First-principles data

Al$_3$AsNP (Imm2), +1% uniaxial deformation along [010]
functional: DFT (PBEsol)
calculated min. direct gap: 0.447 eV

MgCd2ZnTe4 (P-42m)
functional: revM11
calculated min. direct gap: 5.946 eV